Calculated properties

| crystal | symmetry | case | theory | remark | formation energy E_f [eV] |
|---|---|---|---|---|---|
| Ti3WAl2C2 | P3m1 | neutral W-on-Al antisite (next to 6 Al and 6 Ti), 32-atom cell, from the pure elements | mBEEF | doubtful: it includes the strain energy of another functional's geometry | 2.33 |
| CaPtP | Pmc21 | neutral P vacancy (site 2 of 2), 24-atom cell, from the pure elements | HSE06 | doubtful: it includes the strain energy of another functional's geometry | 3.59 |
| tetragonal Au1 Pd2 | I4/mmm | neutral boron at an interstitial site (B_i), palladium-rich, 27 atoms/cell | PBEsol | doubtful | -0.90 |
| Ba2CePtO6 | Fm-3m | neutral O vacancy, 40-atom cell, from the pure elements | r2SCAN | - | 3.16 |
| TiVMoCo | F-43m | neutral Ti vacancy, 32-atom cell, from the pure elements | TM | doubtful: it includes the strain energy of another functional's geometry | 3.70 |
| Cs2KCdF6 | C2/m | neutral O interstitial, 30-atom cell, from the pure elements | SevenNet-l3i5 (machine-learned potential) | - | 1.42 |
| orthorhombic Sr2Si | Pnma | neutral strontium-site vacancy (V_Sr) (3-fold site), strontium-rich, 24 atoms/cell | PET-OMat-S (machine-learned potential) | - | 1.95 |
| tetragonal In2 Ru1 | P4/mmm | neutral ruthenium-site vacancy (V_Ru), indium-rich, 24 atoms/cell | HSE06 | doubtful: it includes the strain energy of another functional's geometry | 0.03 |
| Ga6AsSb5 | C2 | neutral F interstitial, 36-atom cell, from the pure elements | HSE06 | doubtful: it includes the strain energy of another functional's geometry | -1.64 |
| tetragonal Cu1 Pd12 Sb3 | P4/mmm | neutral antimony-site vacancy (V_Sb) (site 1 of 2), 32-atom cell, μ_i = μ_i(pure element) | PET-MAD-S 1.6 (machine-learned potential) | - | 2.51 |
| tetragonal Al3 La2 Si1 Zn4 | P-4m2 | neutral antisite silicon on the zinc sublattice (Si_Zn) (site 2 of 3), 40-atom cell, μ_i = μ_i(pure element) | r2SCAN+D3(BJ) | - | 0.08 |
| orthorhombic C2 Hf1 Ta2 | Immm | neutral tantalum-site vacancy (V_Ta), 35-atom cell, μ_i = μ_i(pure element) | r2SCAN+SOC | doubtful: it includes the strain energy of another functional's geometry | 4.62 |